First-principles data

Mn2 adsorbed on single-layer 1T-HfS2, no reaction with the surface
functional: rev-vdW-DF2
remark: the same calculation in r2SCAN+rVV10 missed its lab check
heaped or upright form energy, taken relative to the flat-lying form: 0.84 eV

rutile SnO2(110) hydroxylated with 4.7 terminal + 4.7 bridging OH nm⁻², with 7.0 OH nm⁻² exchanged for Br, reaction OH(surface) + 1/2 Br2(g) → Br(surface) + 1/2 O2(g) + 1/2 H2(g), simulation cell with a 1.29 nm² cross-section parallel to the surface
functional: rev-vdW-DF2//r²SCAN+rVV10
remark: not checked against measurements; sensitive to the slab's thickness
average reaction energy from zero to this coverage: 1.84 eV